Simulation summary

zinc-blende gallium(III) arsenide, Si–vacancy complex (Si_As–v_Ga), charge -1, spin 1/2, about Cs symmetry, nucleus: As with 4 Ga at 2.45 to 2.47 Å, 3.99 Å from the atom with the most spin, mean of 2 alike / PBEsol on HSE06 geometries (remark: this charge is never the stable one; not a gapped ground state in this method; the isotropic part lacks core polarization; in a test radical the isotropic part was over 25% off the all-electron value) / A_iso(⁷⁵As) 24.7 MHz / axial hyperfine interaction parameter b for ⁷⁵As (where A∥ = a + 2b) 9.64 MHz